Crystal  Symmetry  System  Theory  Remark  Result
Ga on Si's site near the interface of SiO2 on the polar faces of GaN  -  2.0 Å into the amorphous SiO2 from interface 2, the N face, (000-1), of GaN against SiO2, at a site bonded to 1 N + 3 O  HSE06 hybrid DFT  one site in one model; involves a charge at which the stack's own anions bond to each other; this method missed its lab check; includes rebonding  ΔQ (+1/0) 14.4 amu^½ Å
wurtzite GaN  P63mc  fluorine atom occupying a nitrogen lattice site paired with a scandium atom occupying a gallium lattice site (FN–ScGa), net spin 1 μB at charge +1 and 0 μB at charge 0  r2SCAN meta-GGA  one charge is never the lowest (negative U); it has rearranged away from the named sites  ΔQ (+1/0) 4.61 amu^½ Å; largest shift in atomic position between the relaxed +1 and 0 charge states 0.57 Å